[PBE+D3] K₂Cd(CN)₄ in #227: lattice constant a = 12.880 Å [experiment: a = 12.866 Å (cubic)]
[AM05] NaMnF₃ in #62: calculated band gap = 2.24 eV
[HSEsol] BeTe in F-43m (remark: of the electrons alone, at long wavelengths): refractive index = 2.62, birefringence = 0.000 [experiment: refractive index = 2.65 (at 589 nm)]
[BLYP] enargite-type Cu₃PS₄: formation energy = -0.28 eV/atom